r²SCAN with HSE06 band edges predicts that Ti on Al's site in wurtzite AlN in P63mc (in the growth that favours it most, with chemical potentials relative to the elements of -1.06 eV for Ti and -0.42 eV for Al) (remark: not checked against measurements) has a ΔEf(q = +1) with the Fermi energy at the VBM of -1.73 eV, a ΔEf(q = 0) with the Fermi energy at the VBM of 2.15 eV, a ΔEf(q = -1) with the Fermi energy at the VBM of 7.15 eV, a ΔEf(q = -2) with the Fermi energy at the VBM of 13.32 eV and a defect formation energy at mid-gap of 1.07 eV.